First-principles data

At the SevenNet-0 (machine-learned potential) level, zinc-blende ZnTe ((001) biaxial strain, ε = +1.2%) shows a strain-induced change in total energy of 1.183 meV atom⁻¹ and a mean in-plane stress σ<sub>∥</sub> (positive = tensile) of 0.531 GPa. According to GGA-PBE, FeCoF4 (Cmmm) (-2.4% uniaxial strain along [010], other dimensions held) has a max. atomic spin moment m<sub>s</sub> of 3.621 Bohr magnetons.